DFT results

Pt3Cu [P4/mmm]; PBEsol; theoretical E_gap 0.00 eV